Computed values

crystal  case  method  remark  net areal density of Al atoms added per cycle at 100 °C [atoms/nm²]  net areal density of Cu atoms added per cycle at 100 °C [atoms/nm²]
thermal ALD of CuAl2 on Al/Cu-terminated θ-CuAl2(101) from Cu(P(CH3)3)Cp, then Al(CH3)3, then H2  doses: 10 Pa for 2 s then 100 Pa for 10 s then 100 Pa for 10 s, with 5 s purges  a mean-field microkinetic model on RPBE//rev-vdW-DF2 (worse than guessing on published processes)  this model missed its lab check; the precursor already loosens a ligand as it lands; the model has no sink for the precursor's carbon, so any that stays limits growth; saturation is unsure, as dense layers rebuild the surface; no growth of CuAl2, with solid C favoured; that may be false, as this functional puts deposition too far uphill  -0.0081  0.013